Simulation summary

r2SCAN+U+rVV10 gives Ag<sub>2</sub>CoF<sub>5</sub> (No. 55) a mean net atomic charge of Ag from Bader analysis of 1.00 e, a mean net atomic charge of Co from Bader analysis of 1.67 e and a mean net atomic charge of F from Bader analysis of -0.73 e.

r2SCAN gives CuAl<sub>6</sub>Si<sub>2</sub> (No. 189) a mean net atomic charge of Cu from Bader analysis of -3.37 e, a mean net atomic charge of Al from Bader analysis of 1.42 e and a mean net atomic charge of Si from Bader analysis of -2.57 e.